{"formula": "WTeSe", "sg": "P-3m1", "xc": "r2SCAN+D4", "energy of formation [eV/atom]": -0.32}
{"formula": "intermetallic CaMgAu", "sg": "Pnma", "xc": "r²SCAN", "shear modulus [GPa]": 23, "Young's modulus [GPa]": 60}